Calculated properties

- tetragonal Co2HfSi2(100) surface (I4/mmm, No. 139), 5.5-Å-thick slab: GGA-PBEsol N(E) within ~0.2 eV of E_F 1.012 states/eV per atom
- tetragonal Fe4Co(001) surface (I4/mmm, No. 139), 21.1-Å-thick slab: WC magnetization M 2.34 Bohr magnetons per atom
- LiIO3 (P63): HSE06@PBE calculated width of the largest electronic gap close to E_F 4.981 eV, calculated E_LUMO − E_HOMO 4.981 eV [experiment: band gap 4.0 eV (298 K)]
- In2O3 (C2/m), (110) surface, 6.4 Å film: LAK IP 7.05 eV [experiment: In2O3 (Ia-3): ionisation energy 8.15 eV]
- monoclinic NiAgAl2(010) surface (C2/m, No. 12), 7.1-Å-thick slab: GGA-PBE N(E) within ~0.2 eV of E_F 0.664 states/eV per atom
- cubic BaMoO3, neutral vacant Mo site, 40 atoms/cell: WC N(E) within ~0.4 eV of E_F 0.351 states/eV per atom
- orthorhombic ordered Mg0.25Zn0.75O(010) surface (Amm2, No. 38), 3.9-Å-thick slab: GGA-PBEsol (remark: doubtful: the cell's symmetry or starting geometry may have kept it from a lower structure) γ_surf 2.87 J m-2
- trigonal SrMgCuSb2 (P3m1, No. 156), substitutional Te impurity at the Sb site (next to 1 Cu and 3 Mg), site fraction 1/12: GGA-PBE N(E) within ~0.4 eV of E_F 0.361 states/eV per atom
- rhombohedral Ca4In4Sb3As (R3m, No. 160): PET-OMAD-S (machine-learned potential) elastic Debye temperature θ_D 255.3 K
- NiAs-type ZrTe: MACE-MPA-0 (machine-learned potential) ΔH_f -0.87 eV atom⁻¹
- rhombohedral MgZn4SSe4(11-20) surface (R3m, No. 160), 6.0-Å-thick slab: HSE calculated minimum direct band gap 3.207 eV
- heazlewoodite (Ni3S2), with -3% equibiaxial strain applied parallel to (0001): GGA-PBE N(E) within ~0.4 eV of E_F 0.494 states/eV per atom
- monoclinic SnGeSeTe (P21/m, No. 11), two-dimensional (2D) nanosheet, layer number N = 1: rev-vdW-DF2 ΔH_f -0.08 eV atom⁻¹
- monoclinic Rb2CaHfSe4(010) surface (C2/m, No. 12), 4.0-Å-thick slab: DFT-LDA (remark: doubtful: it includes the strain energy of another functional's geometry) γ_surf 0.41 J m-2
- trigonal ordered HfSe1.5Te0.5 (P3m1, No. 156), substitutional S impurity at the Se site (site 1 of 3), site fraction 1/12: PET-MAD-S 1.6 (machine-learned potential) (remark: doubtful: it includes the strain energy of another functional's geometry) substitution energy E_sub -0.34 eV
- AuCuIn2 (P-3m1), (10-10) surface, 7.3 Å film: AM05 vacuum work function 3.73 eV